When a free pair of neutral yttrium and cesium atoms (lowest electronic state found, head-on collision, vs. center-of-mass energy) is calculated with scalar-relativistic ωB97M-V (remark: not checked against measurements), the minimum internuclear distance at a collision energy of 1000 eV is 0.707 Å and the minimum internuclear distance at a collision energy of 3000 eV is 0.502 Å.

We ran r²SCAN+rVV10 on a free-standing (110) film of 5 cation layers cut from polar orthorhombic (Pca21) Hf0.5Zr0.5O2 (polar axis c, Hf and Zr in alternate planes, bare) (remark: not checked against measurements) and found that its cation Bader charge averaged over cation layer 1 (layer 1 at the face with the higher vacuum level) is 2.57 e, its cation Bader charge averaged over cation layer 2 (layer 1 at the face with the higher vacuum level) is 2.65 e, its cation Bader charge averaged over cation layer 3 (layer 1 at the face with the higher vacuum level) is 2.67 e, its cation Bader charge averaged over cation layer 4 (layer 1 at the face with the higher vacuum level) is 2.66 e and its cation Bader charge averaged over cation layer 5 (layer 1 at the face with the higher vacuum level) is 2.59 e.

We ran LAK on interstitial F in a stack of orthorhombic Hf0.5Zr0.5O2 between TiN(111) electrodes with 5.6 more O per nm² (7.9 Å from the electrode's outer plane at interface 1, in the orthorhombic Hf0.5Zr0.5O2, 6.3×10¹³ per cm²) (remark: one site in one model; only one void was searched; not checked against measurements) and found that its formation energy with the electron reservoir at the electrode Fermi level and F2 molecules as the atomic reservoir is -4.34 eV.

We ran r²SCAN+rVV10 on an N atom (in C8H25N4Sn; bonded to 2 C and Sn) of reacted Sn(NMe2)4 (turned into C8H25N4Sn (with H from the slab, on Hf and O)) on hydroxylated m-HfO2(-111) with terminal and bridging OH coverages of 2.3 and 2.3 nm⁻² (surface coverage 0.76 nm⁻²) (remark: other products may be lower) and found that its nitrogen–carbon bond length is 1.44 Å, its nitrogen–tin bond length is 2.07 Å and its height relative to the topmost heavy atom of the surface before adsorption is 3.1 Å.

We ran ωB97M-V//r²SCAN+rVV10 on the reaction Al* + 3 F* + 2 HBr(g) → Al vacancy + AlFBr2(g) + 2 HF(g) at a top Al atom (originally bonded to 3 O and 3 F) on surface-fluorinated α-Al2O3(0001), 15.3 F nm⁻² (surface unit cell of 1.37 nm²) (remark: r2SCAN+rVV10 missed its lab check on which materials etch) and found that its overall energy of reaction per atom etched is 5.10 eV.

When the first intermediate in the aqueous cleavage of the Si-C bond of Si(OH)F2-CH2SiH3 (a cluster model of SiC or SiCO) by HF2⁻ (3 further explicit waters, etchant at 1 mol/L, associative path; at this point: adduct) is calculated with ωB97M-V/SMD//B3LYP-D4, the WBI(Si–C_leaving) is 0.70, the IAO atomic charge at the Si centre is 1.86 e and the q_IAO(leaving C) is -1.11 e.

We ran r²SCAN+rVV10 on ZrO2:(La,Nb) in the polar Pca2₁ phase, on 12.5% and 12.5% of cation sites respectively (fully relaxed, single Zr24La4Nb4O64 SQS) (remark: the polar phase is strongly distorted) and found that its effective number of nearest neighbors of O is 2.9 and its mean bond length of oxygen atoms is 2.123 Å.

We ran r²SCAN+rVV10 on the reaction Si-O + H2O → Si-OH + H-O of one molecule with one Si-O bond in amorphous phase of Si4O5N2 (a single 1.65 Å bond, picked for its low TS energy, between the attacked Si (bound to 2 O, 2 N) and the leaving O (bound to 2 Si, bond angle 91°)) (remark: a learned potential made the glass; the highest of 2 saddles) and found that its change in zero-point energy from the isolated gas molecule and empty glass to the transition state is 0.04 eV.

When [Cu(SO4)(H2O)3]⁻(aq) (roughly tetrahedral, singlet, ligand bound by 1 sulfuryl O; ligand, in any protonation state: sulfate) is calculated with B3LYP-D4/C-PCM with no outer waters, the O-H bond distance (most positive H) is 0.971 Å, the ZPE correction is 234.4 kJ/mol and the CN_Cu is 4.

When the type A step (close-packed edge, {100}-type riser) between (111) terraces of NiSi2 (fluorite structure, unreconstructed, terraces terminated by a complete Si-Ni-Si trilayer, single-layer step, from vicinal (112) with terrace width 8.8 Å, third most stable edge termination in PBEsol at mid-range chemical potentials, lowest-coordinated atom 4-fold Ni, Si deficit of 1 per period relative to bulk plus terraces) is calculated with RPBE on rescaled PBEsol geometries (remark: the same calculation in r2SCAN+rVV10 missed its lab check), the formation energy per step period at the center of the chemical potential range bounded by the pure elements is 704 meV, the formation energy per unit length of step edge (chemical potentials centered between the pure-element bounds) is 181.8 meV/Å, the step formation energy per period in the Ni-rich limit (μ_Ni of pure Ni) is 470 meV and the step formation energy per period in the Si-rich limit (μ_Si of pure Si) is 938 meV.

We ran PW6B95-D3(BJ)//ωB97X-D3(BJ) on an intermediate of the gas-phase reaction Zr(N(CH3)2)4 + cyclo[NHSiH2NHSiH2] → Zr(NHSiH2NHSiH2N(CH3)2)(N(CH3)2)3 (singlet, with both the old and the new bonds; second reactant: a molecular model of a silazane ring of two Si; surface modeled: silicon nitride) (remark: not checked against measurements; a structure keeps a stray imaginary mode) and found that its H − H(separated reactants) at 298 K is -86.2 kJ/mol.

We ran r²SCAN ΔSCF on r²SCAN+rVV10 geometries on a Hf atom (in HHfI2O; bonded to O and 2 I, and to 2 O of the surface) of the adsorbed product of the step O-HfI3* + H2O → O-HfI2(OH)* + HI (earlier: HfI4 binds at O-H and loses I as HI) on hydroxylated α-cristobalite SiO2(101) (single silanols, 4.9 OH/nm²) (surface coverage 0.61 nm⁻²) (remark: not checked against measurements; the product may have lower forms; less sure for a transition metal in a compound) and found that its Hf 4f7/2 BE shift from Hf with 4 bonded I neighbors in HfI4 vapor is -0.36 eV, its initial-state component of the Hf 4f7/2 binding energy shift with respect to Hf coordinated by 4 I atoms in gaseous HfI4 is -0.38 eV and its Hf 4f7/2 BE shift due to final-state effects, referenced to Hf with 4 bonded I neighbors in HfI4 vapor is 0.02 eV.

When CaAuAl (Pnma) (r2SCAN structure, axes b < a < c) is calculated with PBEsol, the resistivity–mean free path product for transport along a, constant-λ approximation is 25.2 ×10⁻¹⁶ Ω m², the b-axis ρ₀λ figure of merit in the constant-mean-free-path approximation is 16.3 ×10⁻¹⁶ Ω m², the ρ₀λ product along c (constant mean free path approximation) is 19.8 ×10⁻¹⁶ Ω m² and the ρλ product (constant mean free path, from the direction-averaged conductivity) is 19.8 ×10⁻¹⁶ Ω m².

We ran LAK on r²SCAN geometries on an O atom (bonded to 2 In and 1 Ga; 2.82 Å from the defect) at an O vacancy (charge 0; the missing O was bonded to 1 In and 2 Ga; nearest metals Ga at 1.4 Å, Ga at 2.0 Å, In at 2.1 Å, Ga at 3.4 Å and Ga at 3.4 Å) in a-In-Ga-O (cation ratio In:Ga = 1:2) (remark: such values missed their lab check; a learned potential made the glass) and found that its NQCC C_Q for ¹⁷O is 3.80 MHz.

When an O atom (bonded to C, and to Si of the surface; accepting an H bond from O) of intact adsorbed acetylacetone (enol) on bare (0001) β-Si3N4 (surface coverage 0.67 nm⁻²) is calculated with PBEsol ΔSCF on r²SCAN+rVV10 geometries (remark: its lab check passed, but had no case like this; the surface is metastable, as it has a lower form; at best metastable, as a reacted form is lower), the O 1s core ionization energy (relative to the vacuum level of the surface with no adsorbate, calibrated using one experimental peak) is 538.15 eV.

When *COOH → *CO + *OH on the Si-terminated (112) facet of tetragonal-phase MoSi2 is calculated with RPBE//rev-vdW-DF2 (remark: not checked against measurements), the reaction energy at infinite separation of the adsorbed species is -0.95 eV.

When an O atom (bonded to C, and to Si of the surface; O-C 1.31 Å, O-surface Si 1.83 Å) of intact adsorbed Cr(CO)6 on Si(100)-p(2×2) (clean, buckled dimers) (surface coverage 0.85 nm⁻²) is calculated with HSE06 ΔSCF on r²SCAN+rVV10 geometries (remark: not checked against measurements; less sure, as electrons probably drifted into a level that the hole pulls down), the O 1s BE shift (reference: O attached to C in Cr(CO)6 vapor) is -2.64 eV.

When an In atom (bonded to 6 O; 3.81 Å from the defect) at an O vacancy holding one H (charge +1; as H on metal; the missing O was bonded to 4 In; nearest metals In at 2.2 Å, In at 2.3 Å, In at 2.5 Å, In at 2.5 Å and Ga at 3.5 Å) in underdense amorphous InGaZnO4 of density 5.53 g/cm³ is calculated with r2SCAN (remark: not checked against measurements; a learned potential made the glass; without the cell's charged background, about 0.2 eV higher per unit of positive charge; with the core hole its sign may differ), the ΔEB(In 1s, initial state) with respect to the pristine-film In average is 0.28 eV and the initial-state In 1s core-level shift (CLS) from the same atom's binding energy in the pristine structure is 0.10 eV.

When the reaction Ga(N2H4)2* + 3 F* → Ga vacancy + GaF3(N2H4)2(g) at a top Ga atom (originally bonded to 3 F and 2 O) on β-Ga2O3(010) slab with a fluorinated surface holding 11.6 F per nm² (surface unit cell of 1.37 nm²) is calculated with RPBE//r²SCAN+rVV10 (remark: not checked against measurements; a state may be metastable; the surface is metastable, as it has a lower form), the energy required for desorption of the etch product is 1.73 eV.

When the gas-phase reaction HF + Si(OCH3)(OSiH3)3 → CH3OH + SiF(OSiH3)3 (second reactant: a molecular model of a methoxy group; surface modeled: silica) is calculated with r²SCAN-D4//ωB97X-D3(BJ) (remark: not checked against measurements), the ΔH‡(298 K) relative to separated reactants on the singlet surface is 38.2 kJ/mol.

We ran DD-RSH-CAM on Bi on C's site in C (Fd-3m) (remark: not converged with the cell's size; this method missed its lab check on levels) and found that its emission bandwidth at 300 K for hole capture by a center of charge 0 is 0.48 eV.

When the reaction O-H* + SiMe3(NMe2) → O-SiMe3* + HNMe2 (first ligand exchange) on hydroxylated bixbyite Y2O3(111) with 3.1 bridging OH/nm² (surface cell area 1.94 nm²) is calculated with r²SCAN+rVV10, the Si-O internuclear distance across the new bond in the optimized product structure is 1.63 Å.

When a free pair of neutral iron and arsenic atoms (lowest electronic state found, head-on collision, vs. center-of-mass energy) is calculated with scalar-relativistic MP2 (remark: not checked against measurements; less sure, as one determinant describes the pair poorly), the minimum internuclear distance at a collision energy of 100 eV is 1.005 Å.

When a surface Ru atom (bonded to 6 Al and 4 Ru, and to C and O of the adsorbate; 0.1 Å above the adsorbate-free surface's top heavy atom; one of 3 alike) beside intact adsorbed W(CO)6 on clean RuAl(110) (surface coverage 1.00 nm⁻²) is calculated with RPBE ΔSCF on r²SCAN+rVV10 geometries (remark: its lab check passed, but had no case like this; its calibration, in a metal, may not carry over; at best metastable, as a reacted form is lower), the Ru 3d5/2 core-level binding energy (CLBE, Fermi-level reference, aligned to one measured peak) is 279.00 eV.

When the reaction SiH4(g) → SiH3* + H* (dissociative adsorption; SiH3 goes to the Si atom and H to the C atom) at an atom of a step's edge and the lower terrace's nearest (bare Si and bare C) on 4H-SiC(000-1) with bilayer-height steps and H termination away from the reaction site (surface cell area 2.62 nm²) is calculated with r²SCAN+rVV10, the ΔZPE_ads before reaction is 0.02 eV and the change in the product's energy relative to the separated reactants on including ZPE is 0.16 eV.

We ran PBEsol ΔSCF on r²SCAN+rVV10 geometries on an F atom (bonded to B; accepting 2 H bonds from N; one of 3 alike) of intact adsorbed BF3 on AlN(0001) with three NH2 and one NH3 per four outermost Al atoms, one on each (surface coverage 1.00 nm⁻²) (remark: its lab check passed, but had no case like this; the slab has an unscreened polarization field; the slab's own field lowers the top's lines by roughly 0.55 eV against the substrate's) and found that its F 1s core ionization energy (relative to the vacuum level of the surface with no adsorbate, calibrated using one experimental peak) is 689.86 eV.

We ran CCSD(T)//PBE0-D3(BJ) on the gas-phase reaction GeMe3(O2CH) → GeHMe3 + CO2 (remark: not checked against measurements) and found that its single-step barrier height in enthalpy at 298 K is 206.7 kJ/mol.

We ran a mean-field microkinetic model on RPBE//rev-vdW-DF2 (worse than guessing on published processes) on ruthenium thermal ALD on the Ru(10-15) surface by alternating Ru(DMBD)(CO)3 and NH3 pulses (doses: 10 Pa for 2 s then 100 Pa for 10 s, with 5 s purges, dmbd: 2,3-dimethylbutadiene) (remark: this model missed its lab check; every site acts as a step edge in the model; the model has no sink for the precursor's carbon, so any that stays limits growth; no growth of Ru; that may be false, as this functional puts deposition too far uphill; a gap in growth may be false, as a full layer can jam in the model) and found that its net GPC (Ru, 300 °C) is 0.015 atoms/nm².

We ran B2GP-PLYP-D3(BJ)//ωB97X-D3(BJ) on the gas-phase ion-pair formation e⁻ + SnMe3(CH2Ph) → SnMe3⁺ + CH2Ph⁻ + e⁻ (remark: not checked against measurements) and found that its thermodynamic threshold energy at 0 K is 8.01 eV.

We ran ωB97X-D3(BJ) on the transition state of the gas-phase protolysis WOCl4 + HI → WOCl3I + HCl (singlet path) and found that its r(W–Cl) for the bond being broken is 2.55 Å, its W-Cl Mayer bond order (breaking bond) is 0.56, its r(H–I) for the bond being broken is 1.95 Å, its H-I Mayer bond order (breaking bond) is 0.41, its r_W–I (forming bond) is 2.95 Å and its Mayer bond order of the forming W-I bond is 0.59.

We ran PBEsol on r²SCAN+rVV10 geometries on rutile TiO2 with 1 Sn for Ti in 8 formula units ((101) film clamped to the lattice of SnO2, space group P1, the ideal rutile cell's axes) (remark: not checked against measurements; for one orientation of the dopants) and found that its average Born effective charge of Ti along the a axis is 5.39 e, its mean Born charge of titanium in the b direction is 5.31 e, its ⟨Z*cc⟩ of Ti is 7.20 e, its average Born effective charge of Sn along the a axis is 4.52 e, its mean Born charge of tin in the b direction is 4.81 e and its ⟨Z*cc⟩ of Sn is 5.19 e.

We ran r²SCAN-D4//ωB97X-D3(BJ) on the gas-phase dissociative ionization e⁻ + Cu(acac)(N2) → Cu(acac)⁺ + N2 + 2 e⁻ (acac: acetylacetonato) (remark: not checked against measurements; the double hybrid and the other functionals disagree) and found that its thermodynamic threshold energy at 0 K is 8.42 eV.